Simulation summary

At the PET-OMAD-S (machine-learned potential) level, La₂YAlO₆ [R3̄] shows an elastic tensor component C44 of 68.08 GPa, a νH of 0.325, a polycrystalline P-wave velocity of 5.866 km s⁻¹, a speed of sound (shear waves, polycrystal) of 2.984 km s⁻¹ and a θD from the mean sound velocity of 422.0 K. At the GGA-PBEsol level, Sr₆ZrSe₈ [Fm3̄m] shows an elastic tensor component C44 of 19.65 GPa, a νH of 0.241, a polycrystalline P-wave velocity of 4.094 km s⁻¹, a speed of sound (shear waves, polycrystal) of 2.391 km s⁻¹ and a θD from the mean sound velocity of 252.5 K.